Simulation summary

Formula, Symmetry, Case, Theory, Remark, Elastic strain energy [meV atom⁻¹]
ordered PtGe₀.₅Si₀.₅, Pmn2₁, -1% biaxial strain in the (010) plane, r2SCAN+SOC, doubtful: it includes the strain energy of another functional's geometry, 3.921